Compound & Space group & Method & Direction-averaged plasma frequency [eV] \\
\hline
CaMgAu & Pnma & r2SCAN, from the Fermi surface & 4.49 \\